Computed values

crystal  space group  system  functional  result
Mg2PtSi  P63/mmc  (10-10) surface, 11.0 Å film  LDA  average nearest-neighbor distance 2.541 angstrom; vertical distance between the film's topmost and bottommost nuclei 9.785 angstrom; shortest interatomic contact 2.294 angstrom
CuIr  R3̄m, No. 166  neutral interstitial boron atom, 32-atom cell, Cu-rich  GGA-PBEsol  ΔE_f 0.01 eV